Calculated properties

r²SCAN+rVV10 run on SnxW1−xS2 (x = 0.952) (space group P-3m1), statistically disordered mixed crystal finished: formation energy per atom = -0.5 eV/atom
r2SCAN meta-GGA run on (001)-oriented TiV2C surface (space group Cmcm), top layer half a layer of V, then V finished: electron work function = 4.0 eV
r²SCAN with HSE06 band edges run on RbLiMoO4 (space group Cc), Vac_Li defect, defect formation energy minimized over growth conditions finished: defect formation energy at the valence band maximum (q = +1) = 1.55 eV, defect formation energy at the valence band maximum (q = 0) = 2.23 eV, defect formation energy at the valence band maximum (q = -1) = 3.94 eV
r2SCAN meta-GGA run on Fe2AuAl3 (space group P4/mmm), (100) surface, ending in Fe2Au over 3 Al and, on the other side, ending in 3 Al over Fe2Au finished: mean surface excess energy per unit area = 1.89 J/m², azimuthally averaged mean surface stress (tensile > 0) = 1.8 N/m
HSE06 hybrid DFT run on hexagonal La2O3 (space group P-3m1), (Si_La + Sr_La) complex (remark: the host may rearrange around Si_La–Sr_La(+2); the host may rearrange around Sr_La(+1)) finished: Eb (Si_La^{+} + Sr_La^{+} -> (Si_La-Sr_La)^{2+}, positive means attraction) = 0.84 eV
r2SCAN meta-GGA run on (10-10)-oriented Co2AlSi2 surface (space group P-3m1), top layer CoSi, then CoSi finished: electron work function = 4.7 eV
r2SCAN meta-GGA run on (111)-oriented GaSi64 surface (space group P-43m), top layer 16 Si, then Si finished: electron work function = 5.0 eV
r2SCAN meta-GGA run on InGaZnO4 (space group P2/m), (W_In + F_i) complex, ordered alloy structure (remark: F_i can rearrange into a lower defect) finished: Eb (W_In^{2+} + F_i^{-} -> (W_In-F_i)^{+}, positive means attraction) = 1.16 eV
r2SCAN meta-GGA run on Sr4Hf2.286Ti0.714O10 (space group I4/mmm), random alloy finished: mean nearest-neighbour Hf–O distance = 2.07 Å, mean nearest-neighbour Ti–O distance = 1.98 Å
HSE06 hybrid DFT run on 2H-MoSeS (space group P63mc), F_S defect finished: transition level ε(+/0) measured from the VBM = 0.55 eV, donor ionization energy (+/0) = 0.81 eV
r²SCAN with HSE06 band edges run on Y4Ga2O9 (space group P21/c), Cr_Ga defect, at (0.45, 0.17, 0.12) on a 4e lattice site finished: transition level ε(3+/2+) measured from the VBM = 1.11 eV, transition level ε(3+/2+) measured down from the CBM = 4.23 eV, transition level ε(2+/+) measured from the VBM = 1.76 eV, transition level ε(2+/+) measured down from the CBM = 3.57 eV, transition level ε(+/0) measured from the VBM = 3.50 eV, donor ionization energy (+/0) = 1.84 eV
r2SCAN meta-GGA run on SnxHf1−xO2 (x = 0.929) (space group P42/mnm), statistically disordered mixed crystal finished: heat of mixing = 4.4 meV/atom, interaction parameter Ω = 0.197 eV per shared site, ρ_calc = 7.07 g/cm^3, departure of the cell volume from Vegard's law (positive if larger) = 0.1 %
r2SCAN meta-GGA run on CdGaAsS (space group R3m), Vac_Ga^{0} defect, at the Ga-rich extreme finished: E_form = 4.1 eV
r²SCAN with HSE06 band edges run on orthorhombic BaF2 (space group Pnma), O_F defect, crystallographic site 4c, frac. coords. [0.36, 0.25, 0.43] finished: no. of unpaired e⁻ (charge +2) = 1, no. of unpaired e⁻ (charge 0) = 1, no. of unpaired e⁻ (charge -1) = 0.00
r²SCAN+rVV10 with HSE06 band edges run on K2GeAs2 (space group Ibam), Ge_As defect finished: acceptor ionization energy (0/-) = 0.95 eV, transition level ε(0/-) measured down from the CBM = 0.63 eV
r2SCAN meta-GGA run on ErMnNi4 (space group F-43m), dilute Si impurity (remark: it replaces Ni; with a chemical potential of -0.27 eV for the replaced atom) finished: E_sol relative to the pure solute element = -1.42 eV
r2SCAN meta-GGA run on jeppeite (K2Ti6O13) (space group C2/m), (20-1)-oriented surface, top layer K (out of KO), then O, O (out of KO) and Ti, from the bulk band edges finished: electron affinity = 1.9 eV
r2SCAN meta-GGA run on (001)-oriented Ag2PdO2 surface (space group Immm), top layer AgO, then Pd finished: displacement of surface oxygen atoms away from the middle of the slab = 0.01 Å, displacement of surface silver atoms away from the middle of the slab = -0.03 Å
r2SCAN meta-GGA run on (011)-oriented monoclinic wolframite-type CuWO4 surface, top layer O, then Cu finished: surface energy σ = 0.8 J/m²
HSE06 hybrid DFT run on (ScxIn1−x)2Si2O7 (x = 0.75) (space group C2/m), statistically disordered mixed crystal finished: calculated E_gap = 6.0 eV
r2SCAN meta-GGA run on (100)-oriented NaNdO2 surface (space group I41/amd), top layer NaNdO2, then NaNdO2 finished: displacement of surface sodium atoms away from the middle of the slab = 0.05 Å, displacement of surface oxygen atoms away from the middle of the slab = -0.05 Å, displacement of surface neodymium atoms away from the middle of the slab = -0.09 Å
r²SCAN+rVV10 with HSE06 band edges run on SnTe (space group Pnma), Sb_Sn defect, defect formation energy minimized over growth conditions finished: defect formation energy at the valence band maximum (q = +1) = 0.11 eV, defect formation energy at the valence band maximum (q = 0) = 0.58 eV, defect formation energy at the valence band maximum (q = -1) = 1.76 eV
HSE06 hybrid DFT run on C (space group Fd-3m), S on C's site finished: net spin moment at charge +2 = 0 Bohr magnetons, net spin moment at charge +1 = 1 Bohr magnetons, net spin moment at charge 0 = 0 Bohr magnetons, net spin moment at charge -1 = 1 Bohr magnetons
r²SCAN with HSE06 band edges run on NaHf2(AsO4)3 (space group R-3c), N on O's site, site 36f at 0.01 0.19 0.19 finished: ZPL energy for electron capture by the 0 charge state = 3.56 eV, lattice relaxation energy for electron capture by the 0 charge state = 1.41 eV, mean phonon energy Eph for capture of an electron by the 0 charge state = 63 meV, lower limit on the Huang–Rhys factor for electron capture by a center of charge 0 = 22.3, classical electron capture barrier ΔEb (initial charge 0) = 0.83 eV, luminescence band maximum for radiative capture of an electron by the defect with charge 0 = 2.16 eV